crystal & symmetry & system & method & remark & result \\
\hline
HCl adsorption complex on clean Ni(111) & - & intact molecule, surface coverage 1.20 nm^-2 & r2SCAN+rVV10 & at best metastable, as a reacted form is lower in r2SCAN+rVV10 & E$_{def}$,surf 0.04 eV; E$_{def}$(adsorbate) 0.00 eV; ΔE$_{int}$ of the deformed adsorbate and slab -0.36 eV; E$_{ads}$,nl (nonlocal dispersion part of the adsorption energy) -0.17 eV; zero-point vibrational energy difference upon adsorption 0.02 eV; highest adsorbate harmonic frequency 2775 cm^-1 \\
the gas-phase dissociative electron attachment e⁻ + W(CO)(NO) → W(NO)⁻ + CO & - & - & PBE0-D3(BJ)//ωB97X-D3(BJ) & not checked against measurements; a ground state's spin is unsure & thermochemical reaction threshold ΔE(0 K) 0.24 eV \\
an isolated pair of neutral Lu and Ir atoms & - & lowest electronic state found, relative to the separate atoms & scalar-relativistic CCSD(T) & not checked against measurements; lacks spin-orbit coupling, which matters here; less sure, as one determinant describes the pair poorly & energy relative to the separated atoms at R = 1.2 Å 95.39 eV; energy relative to the separated atoms at R = 1.3 Å 56.40 eV; energy relative to the separated atoms at R = 1.4 Å 32.28 eV; energy relative to the separated atoms at R = 1.5 Å 17.29 eV \\
the reaction AlH(CH3)F* → AlH(CH3)* + F* on Al-terminated γ-TiAl(110) & - & - & optB88-vdW//rev-vdW-DF2 & the same calculation in rev-vdW-DF2 missed its lab check & E$_{TS}$ − E$_{IS}$, with the adsorbed reactant as initial state 0.46 eV; apparent activation energy relative to the gas-phase reactant -1.35 eV \\
HfCl$_{4}$ adsorbed on H-terminated Ge(100)-(2×1) with one H per dimer atom & - & intact molecule, surface coverage 0.78 nm^-2 & RPBE-D3//r2SCAN+rVV10 & not checked against measurements & binding energy to the surface (negative if bound) -0.53 eV \\
α-cristobalite SiO$_{2}$ (101) with silanol number α$_{OH}$ = 4.9 nm⁻² (single silanols) & - & O atom (in C5H14InO; bonded to H, C and In; accepting an H bond from O, donating an H bond to O) of reacted InMe2(OiPr) (turned into C5H14InO (with H from the slab, on O)), adsorption density 0.61 nm⁻² & r2SCAN ΔSCF on r2SCAN+rVV10 geometries & not checked against measurements; other products may be lower & core-level O 1s binding-energy shift (relative to O bonded to C and In in gaseous InMe2(OiPr)) 3.15 eV; initial-state part of the O 1s shift (relative to O bonded to C and In in gaseous InMe2(OiPr)) 3.15 eV; final-state (screening) part of the O 1s shift (relative to O bonded to C and In in gaseous InMe2(OiPr)) 0.00 eV \\
glassy Si$_{4}$O$_{5}$N$_{2}$ & - & one CO2 molecule & rev-vdW-DF2 on r2SCAN+rVV10 geometries & not checked against measurements; a learned potential made the glass; for the intact gas, which may also react with the glass & overall permeation barrier along the optimal minimum-energy path (MEP) through the glass, referenced to the isolated gas species (5-cell median) 1.54 eV; migration barrier from the lowest-energy site to the highest saddle point on the most favorable path through the glass, median across 5 simulation cells 1.96 eV \\
aqueous oxidation of the Si-Si bond of SiH3-SiH3 (a cluster model of silicon) by peracetic acid & - & +3 explicit H2O, 1 M etchant, 1-step oxidation & B3LYP-D4/C-PCM & this method missed its lab check & Gibbs free energy increase at 25 °C between the two points that define the ωB97M-V barrier 107.1 kJ mol⁻¹ \\
12-formula-unit rutile TiO$_{2}$ cell containing 3 Ga in place of Ti and 1 more in interstitial positions & - & minimum-energy configuration among those examined, symmetry P1, at zero applied stress & r2SCAN+rVV10 & not checked against measurements; the rutile cell can't hold a distortion that may lower it & average bond length d$_{av}$ of Ti 1.939 Å; shortest bond distance involving titanium 1.795 Å; effective coordination number of Ti 5.4; maximum deviation of titanium from its ideal crystallographic position 0.37 Å; average bond length d$_{av}$ of Ga 1.969 Å; shortest bond distance involving gallium 1.836 Å \\
an isolated pair of neutral Cl and La atoms & - & lowest electronic state found, head-on collision, by centre-of-mass energy & scalar-relativistic ωB97M-V & not checked against measurements & distance of closest approach r$_{0}$ at E = 1 eV 1.849 Å; distance of closest approach r$_{0}$ at E = 3 eV 1.787 Å; distance of closest approach r$_{0}$ at E = 10 eV 1.641 Å; distance of closest approach r$_{0}$ at E = 30 eV 1.426 Å; distance of closest approach r$_{0}$ at E = 100 eV 1.135 Å; distance of closest approach r$_{0}$ at E = 300 eV 0.851 Å \\
thermal ALD of ruthenium on (0001)-oriented ruthenium by sequential exposure to Ru(dmpd)2 and O$_{3}$ & - & doses: 10 Pa for 2 s then 100 Pa for 10 s, with 5 s purges, dmpd: 2,4-dimethylpentadienyl & a mean-field microkinetic model on optB88-vdW//rev-vdW-DF2 (worse than guessing on published processes) & this model missed its lab check; the model has no sink for the precursor's carbon, so any that stays limits growth; no growth of Ru, with solid RuO2 favoured; that may be false, as this functional puts deposition too far uphill & net Ru loading per cycle at T = 100 °C 0.00 atoms/nm²; net Ru loading per cycle at T = 200 °C 0.00 atoms/nm² \\
Rh & Fm-3m & in biaxial tension in (111), equal strains in the plane, free along its normal & r2SCAN & - & small-strain biaxial modulus 613 GPa \\
interstitial Sb impurity in hydrogenated silicon nitride dielectric (amorphous SiN:H, [H] = 20 at.%) & - & q = +1, E$_{F}$ = E$_{g}$/2 above the VBM, average of the lowest-energy sites of all cells & HSE06 on r2SCAN geometries & not checked against measurements; the glass is a bond-switching model; the guest binds to a flaw of the glass in some cells & incorporation energy relative to an isolated Sb atom -0.02 eV \\
aqueous oxidation of the Si-Si bond of Si(SiH3)(OH)2-SiH3 (a cluster model of silicon) by peracetic acid with HF & - & 3 further explicit waters, etchant at 1 mol/L, its parts already together, an alternative to the lowest path found, multistep oxidation & LC-ωPBE-D3(BJ)/SMD//B3LYP-D4 & this method missed its lab check & ΔG‡ at 25 °C (maximum rise in G from the reactants or any prior minimum) 96.6 kJ mol⁻¹ \\
interstitial O in amorphous In-Ga-O with an In/Ga atomic ratio of 2/1 & - & at a site where it rests at charge 0 as a peroxide ion, with O bonded to In at 2.26 Å, In at 2.35 Å, and O bonded to Ga at 1.93 Å, In at 2.21 Å, In at 2.40 Å, Fermi level at the conduction band minimum, against ½O2 & HISS & a learned potential made the glass; not checked against measurements, and a related check on crystals missed; a single hole may be bound too weakly; one site in one model & charged-state formation energy (q = -1) -0.38 eV \\
zb-Al$_{0.75}$Sc$_{0.25}$N:Si with Si on 18.8% of cation sites and compensating cation vacancies on 6.25% & - & zero pressure, one Al$_{24}$Sc$_{12}$Si$_{9}$N$_{48}$ SQS & HSE06 on r2SCAN+rVV10 geometries & this method missed its lab check & calculated E$_{g}$ (counting any defect levels) 3.1 eV \\